Calculations on a neutral missing strontium atom (v_Sr) in Sr₂Al₆O₁₁ (Pnnm, No. 58) (site 4g at 0.04 0.15 0, Sr-rich) with DFT-r2SCAN yield a unrelaxed formation energy of 11.41 eV.

With r2SCAN with HSE06 band edges, we obtain for a missing tin atom (v_Sn) in Sn₃O₄ (P4₂/mbc, No. 135) (site 8h at 0.15 0.17 0, in the growth that favours it most) (remark: further charges may be stable) a formation energy with Fermi level at valence band top (charge -2) of 4.66 eV.

Calculations on a missing ruthenium atom (v_Ru) in Hf₂RuPdBi₂ (I4̄2d, No. 122) with DFT-HSE06 yield a transition level above valence band (+2/+1) of 0.54 eV, a transition level below conduction band (+2/+1) of 0.01 eV, a transition level above valence band (+1/0) of 0.55 eV and a transition level below conduction band (+1/0) of 0.00 eV.

Calculations on HfTaFe₄ (111) (F4̄3m, No. 216) (top layer Hf, then Fe) with DFT-r2SCAN yield a work function of 3.8 eV.

With r2SCAN+rVV10, we obtain for a neutral missing tellurium atom (v_Te) in ordered Mg₀.₇₅Zn₀.₂₅Te (P4̄3m, No. 215) (Te-rich) a unrelaxed formation energy of 4.42 eV and a change of net moment of 0.0 μB.

Calculations on Be on Ga's site in beta-Ga2O3 (C2/m) with PBE0 yield a transition level above valence band (+1/0) of 0.94 eV and a transition level above valence band (0/-1) of 1.59 eV.

With r2SCAN with HSE06 band edges, we obtain for S on Cl's site in BaCl2·H2O (Pnma) (site 4c at 0.38 0.25 0.83) (remark: further charges may be stable) a transition level above valence band (+3/+1) of 0.68 eV, a transition level below conduction band (+3/+1) of 5.94 eV, a transition level above valence band (+1/0) of 2.16 eV, a transition level below conduction band (+1/0) of 4.46 eV, a transition level above valence band (0/-1) of 2.43 eV and a transition level below conduction band (0/-1) of 4.19 eV.

With DFT-r2SCAN, we obtain for RhAs₃ (211) (Im3̄, No. 204) (top layer a half layer of Rh, then As and, on the other side, top layer As, then a half layer of Rh and As) a mean surface energy of 1.36 J/m² and a mean tensile surface stress averaged over directions of 0.4 N/m.

With DFT-HSE06, we obtain for silicon substituting for phosphorus (Si_P) in RhSbP (P2₁/c, No. 14) a transition level above valence band (0/-1) of 0.00 eV and a transition level below conduction band (0/-1) of 0.73 eV.

Calculations on a pair made of carbon substituting for nitrogen and interstitial hydrogen (C_N–Hᵢ) in Si₂N₂O (Cmc2₁, No. 36) with DFT-HSE06 (remark: shallow levels aren't counted) yield a highest stable charge of 0 e.

Calculations on a dilute Nb solute in B82-Zr2Al (P63/mmc) with DFT-r2SCAN (remark: it replaces Zr; with a chemical potential of -0.03 eV for the replaced atom) yield a heat of solution from its element of 0.26 eV.

With r2SCAN with HSE06 band edges, we obtain for interstitial hydrogen (Hᵢ) in LaPdSbO₆ (P312, No. 149) a transition level above valence band (+1/0) of 2.35 eV, a transition level below conduction band (+1/0) of 1.20 eV, a transition level above valence band (0/-1) of 3.10 eV and a transition level below conduction band (0/-1) of 0.45 eV.